First-principles data

| crystal | case | theory | remark | result |
|---|---|---|---|---|
| a free-standing (011) film of 8 cation layers cut from polar orthorhombic (Pca21) ZrO2 | polar axis c, 1×2 cell, with 1 × (F⁻ added on the positive face and O replaced by F on the negative face) per 76 Å² cell | one-shot HSE06 on r2SCAN+rVV10 orbitals and geometries | not checked against measurements; it may have no barrier to the lower form; only metastable; the k-mesh can miss a band edge | EA (bulk band edge, positive polar face) 2.75 eV; EA (bulk band edge, negative polar face) 2.56 eV |
| freestanding Hf0.5Zr0.5O2 membrane with (112) faces and 8 cation layers, derived from the tetragonal P42/nmc polymorph | hkl relative to a 3.6 Å × 3.6 Å × 5.2 Å cell, alternating Hf and Zr cation planes, each surface covered with 1 HF per 37 Å² cell | HSE06 on r2SCAN+rVV10 geometries | not checked against measurements; it may have no barrier to the lower form; sensitive to the arrangement of H; only metastable; the k-mesh can miss a band edge | electron affinity from the bulk band edge for the surface with the higher vacuum level 3.59 eV; E_vac − E_CBM(bulk) at the face with the lower vacuum level 3.48 eV |
| a free-standing (011) film of 8 cation layers cut from monoclinic (P21/c) HfO2 | with 2 × (O replaced by 2 F) on each face per 37 Å² cell | r2SCAN+rVV10 | not checked against measurements; the k-mesh can miss a band edge | electron affinity from the bulk CBM, averaged over both surfaces 5.20 eV |
| free-standing α-PbO2-type (Pbcn) TiO2(001) slab with 3 cation layers | indexing cell: 4.5 × 5.5 × 4.9 Å, adsorbates: none | one-shot HSE06 on r2SCAN+rVV10 orbitals and geometries | not checked against measurements; one-shot gaps come out too wide in this compound; the k-mesh can miss a band edge | average electron affinity (EA) of the top and bottom surfaces 3.55 eV; theoretical bandgap (counting any surface states) 4.12 eV |